Computed values

crystal	symmetry	theory	remark	volume per atom [Å^3/atom]
monoclinic Ca5Cd	C2/m	HSE	doubtful: it relaxed to a cell whose proportions differ from the given one's by over 8%	39.1